- MgCd2ZnSe4 in I-4, +2.4% biaxial strain in the (001) plane: DFT (PBE) electron band mass 0.10 m_0
- Mg8S7Se in P3m1, -0.5% uniaxial deformation along [0001]: DFT (PBE) electron band mass 0.25 m_0
- HfZrTi2S8 in Cmm2, +2% isotropic strain within the (001) plane: r2SCAN meta-GGA (remark: doubtful) electron band mass 0.54 m_0
- GeSnBr2I2 in R3m, +1.2% uniaxial deformation along [1-100]: DFT (PBE) electron band mass 0.37 m_0
- HfZr3O8 in P-42m: r2SCAN+D3(BJ) electron band mass 0.85 m_0
- SrAl2TiO6 in R32, at 7.5 GPa: DFT (PBEsol) (remark: doubtful) electron band mass 2.69 m_0
- Sc3InAl2N6 in Cm: DFT (PBE) electron band mass 0.49 m_0
- sinoite (Si2N2O), +2% isotropic strain within the (100) plane: r2SCAN meta-GGA electron band mass 0.44 m_0
- Sn3Se4S2, 2D sheet, uniaxial strain of +2% in the sheet plane, transverse to the shortest primitive vector: DFT (PBE) electron band mass 0.36 m_0
- Zr3TiO8 in Amm2, -1.5% uniaxial deformation along [100]: optB88-vdW electron band mass 2.40 m_0
- ZrO2 in P42/nmc: optB88-vdW electron band mass 0.83 m_0
- 15R-SiC in R3m: revTPSS electron band mass 0.33 m_0; vs lab value: electron mass = 1 m_e (15R)
- Sr2OCl2 in Cmmm, lattice parameters set to Ba2OCl2 values: r2SCAN meta-GGA electron band mass 0.43 m_0
- Cs2SiP2 in Ibam: DFT (PBEsol) electron band mass 0.54 m_0
- ScBiAl2O6 in R3, +1.6% axial strain along [0001] at fixed cross-section: DFT (PBE) electron band mass 0.69 m_0
- Pb4SSe2Te in Pm: rev-vdW-DF2 electron band mass 0.33 m_0
- defect chalcopyrite ZnGa2Se4: r2SCAN meta-GGA electron band mass 0.17 m_0
- Sr2TiSnO6 in Amm2: DFT (PBE) (remark: doubtful) electron band mass 0.48 m_0
- TlAsF6 in R-3: DFT (PBEsol) electron band mass 1.01 m_0
- Rb4SnO4 in P-1, +2% uniaxial strain along [100]: WC electron band mass 0.41 m_0
- SnSi4Ge5 in Cm: LAK electron band mass 0.26 m_0
- Hf2ZrSSe5 in P3m1: vdW-DF-C09 electron band mass 0.51 m_0
- GaAlN2 in P3m1, -1.2% isotropic strain within the (0001) plane: DFT (PBE) electron band mass 0.24 m_0
- KLaZr2O6 in I-42m, +2.4% biaxial strain in the (001) plane: r2SCAN+rVV10 electron band mass 1.28 m_0
- fluorite HfO2: r2SCAN meta-GGA electron band mass 0.81 m_0
- CuScSiO4 in I2_12_12_1, at 3 GPa: rev-vdW-DF2 electron band mass 0.62 m_0
- defect chalcopyrite HgGa2S4, +2% axial strain along [001] at fixed cross-section: SCAN electron band mass 0.21 m_0
- rhombohedral BaTiO3 in R3m, -2.4% biaxial strain in the (0001) plane: GLLB-SC electron band mass 1.15 m_0; vs lab value: unstrained BaTiO3 (phase not stated): electron mass = 10 m_e (smallest effective mass, slightly oxygen-deficient)
- ZrSn3S3Se5 in P3m1: DFT-LDA (remark: doubtful: the gap is so narrow that the bands may be inverted) electron band mass 0.40 m_0
- GaAl4P5 in Imm2, -0.5% uniaxial strain along [010]: DFT (PBE) (remark: doubtful) electron band mass 0.34 m_0
- MoSe2, 2D sheet: DFT (PBEsol) (remark: doubtful) electron band mass 0.54 m_0
- LaYGeI2, sheet, +1.5% biaxial strain in its plane: r2SCAN meta-GGA electron band mass 0.33 m_0